Calculated properties

- VBr3 (R-3), (0001) surface: r²SCAN+rVV10 valence band maximum below the vacuum level 6.4 eV